Calculated properties

compound; space group; method; result
MgTaPt2; Pmm2; r²SCAN; "ε_2^inter(0.5 eV) 40; ε_2^inter(0.75 eV) 43; ε_2^inter(1 eV) 37; ε_2^inter(1.25 eV) 23; ε_2^inter(1.5 eV) 20; ε_2^inter(2 eV) 18"
Rb2Pt(IO3)6; R-3, rhombohedral; r²SCAN; volume per atom 16.1 A^3/atom